Simulation summary

Q: What does r2SCAN give for Mo-doped ZnO (P63mc, 6.25% of Zn sites substituted, 2.6×10²¹ cm⁻³) (periodic array of neutral dopants, at the undoped r2SCAN lattice, site symmetry m, no spin-orbit coupling) (remark: the same calculation in HSE06 missed its lab check; another form is close in energy, and other methods may prefer it; the Fermi level is uncertain)?
A: The EF − EV is 2.878 eV and the energy upshift ΔE of the fundamental absorption edge is 1.864 eV.

Task: estimate the r2SCAN result for cubic SrTiO3 (Pm-3m) with La on 6.25% of the Sr sites (1.0×10²¹ cm⁻³) (periodic array of neutral dopants, at the undoped r2SCAN lattice, no spin-orbit coupling) (remark: the same calculation in HSE06 missed its lab check; forms that distort the whole host were lower).
Answer: EF − EV 2.546 eV, electron optical mass 0.750 m0 and unscreened plasma frequency 1.39 eV

Task: estimate the r2SCAN result for R3m InGaZnO4 with 6.25% of the O atoms replaced by Br (3.1×10²¹ cm⁻³) (crystal with Ga and Zn in separate layers, periodic array of neutral dopants, site beside 1 Ga and 3 Zn, at the undoped r2SCAN lattice, site symmetry 3m, no spin-orbit coupling) (remark: the same calculation in HSE06 missed its lab check; the structure may be peculiar to so small a cell; the Fermi level is uncertain).
Answer: EF − EV 3.766 eV and energy upshift ΔE of the fundamental absorption edge 2.022 eV

Q: What does LAK on r²SCAN geometries give for Zn2SnO4 (P4122) with In on 6.25% of the Zn sites (1.5×10²¹ cm⁻³) (periodic array of neutral dopants, site beside 6 O, at the undoped r2SCAN lattice, site symmetry 2, no spin-orbit coupling) (remark: the same calculation in HSE06 missed its lab check; another form is close in energy, and other methods may prefer it)?
A: The EF − EV is 3.578 eV, the energy upshift ΔE of the fundamental absorption edge is 1.310 eV, the electron optical mass is 0.466 m0 and the unscreened plasma frequency is 2.14 eV.